Calculations on tetragonal TiVC(110) surface (I-42d) (9.7 Å film) with v2-sregTM (remark: doubtful: the cells may be in different spin or electronic states, so their differences needn't come from the stated change) yield a work function of 3.22 eV.

Calculations on tetragonal SrScAs(100) surface (I4/mmm) (8.7 Å film) with r2SCAN+SOC yield a work function of 3.08 eV.

Calculations on a film with its surfaces parallel to the (001) planes of ScNbGe (about 7 Å thick (on the ordered crystal's own axes), with Sb for the outermost Sc) with HISS+SOC (remark: doubtful) yield a work function of 4.00 eV.

With HSE03, we obtain for a film with its surfaces parallel to the (001) planes of Ir2O2F3 (about 11 Å thick (on the ordered crystal's own axes)) (remark: doubtful: this k-mesh is coarse for a metal) a work function of 6.39 eV.

Calculations on a 2D sheet of monoclinic Ti2Sn3S6Se4 (C2/m) (1 layer) with TM yield a work function of 5.96 eV.

Calculations on tetragonal AgSn(110) surface (I4/m) (15.0 Å film) with HSE06 yield a work function of 4.27 eV.

Calculations on tetragonal Zr2Sn(100) surface (P4/nmm) (4.1 Å film) with HSE06 (remark: doubtful) yield a work function of 3.64 eV.

With r²SCAN, we obtain for the (10-10) surface of LaPtPdIn (P63mc) (8.0 Å film) a work function of 3.43 eV.

Calculations on the (110) surface of Ta5W4Pt (P4/mmm) (9.1 Å film) with PBEsol yield a work function of 4.79 eV.

With PBEsol, we obtain for tetragonal InBi(101) surface (P4/nmm) (6.9 Å film) a work function of 4.03 eV.

With HSE12s, we obtain for the (10-10) surface of Hf3PtAl3Ge2 (P-62m) (11.7 Å film) a work function of 3.65 eV.

With r²SCAN, we obtain for a film with its surfaces parallel to the (001) planes of MgIn8 (about 10 Å thick, with Al for the outermost In) a work function of 4.14 eV.

Calculations on the (100) surface of BaZnAlSi2 (I-4m2) (4.4 Å film) with HSEsol yield a work function of 3.35 eV.

Calculations on cubic CoAgAl2(110) surface (Fm-3m) (8.5 Å film) with PBEsol yield a work function of 4.70 eV.

With r²SCAN, we obtain for tetragonal Zr2CoNiSb2(110) surface (I-42d) (6.4 Å film) a work function of 4.01 eV.

Calculations on orthorhombic Pu(001) surface (Fddd) (10.5 Å film) with v2-sregTM yield a work function of 3.61 eV.

Calculations on the (10-10) surface of Zr2MoB6 (P6/mmm) (18.6 Å film) with r2SCAN+SOC yield a work function of 4.13 eV.

Calculations on a film with its surfaces parallel to the (001) planes of RuIr3Co (about 10 Å thick (on the ordered crystal's own axes), with Ni for the outermost Ir) with HSE06 (remark: doubtful) yield a work function of 4.46 eV.

Calculations on tetragonal V5Mo4Rh(101) surface (P4/mmm) (8.9 Å film) with PBEsol yield a work function of 3.78 eV.

Calculations on the (10-10) surface of ScAgSn (P63mc) (3.9 Å film) with PBEsol yield a work function of 4.30 eV.

With LDA, we obtain for orthorhombic PuAl4(100) surface (Imma) (8.8 Å film) (remark: not the ground state) a work function of 3.84 eV.

With r2SCAN+D3(BJ), we obtain for β-RbCO2(010) surface (16.9 Å film) a work function of 3.92 eV.

With BEEF-vdW, we obtain for tetragonal BaAgSn(100) surface (P4/nmm) (4.9 Å film) a work function of 3.03 eV.

With BEEF-vdW, we obtain for trigonal CoAg3Cu2(11-20) surface (P3m1) (6.8 Å film) a work function of 4.46 eV.

With rev-vdW-DF2, we obtain for the (110) surface of NbRh2Al3 (P4/mmm) (10.4 Å film) a work function of 4.75 eV.

Calculations on a 2D sheet of brucite-type H2CoO2 (1 layer) with r2SCAN+rVV10 yield a work function of 1.82 eV.

Calculations on L12 MnPd3(111) surface (Pm-3m) (4.4 Å film) with PBEsol+SOC yield a work function of 5.06 eV.

Calculations on a 2D sheet of monoclinic TiSnTaS6 (Cm) (2 layers) with HSE06+D3(BJ) (remark: doubtful) yield a work function of 5.61 eV.

With HSE06, we obtain for a (110) slab of Z phase (NbCrN) (8.5 Å film) a work function of 3.70 eV.

Calculations on tetragonal BaZn2AlSn(100) surface (I4mm) (11.5 Å film) with rev-vdW-DF2 yield a work function of 3.70 eV.

Calculations on hexagonal MgAu2Ga(10-10) surface (P6_3/mmc) (7.6 Å film) with vdW-DF-cx yield a work function of 4.24 eV.

Calculations on a 2D sheet of monoclinic VNi2Te3 (P2_1/m) (2 layers) with r2SCAN+D3(BJ) yield a work function of 4.69 eV.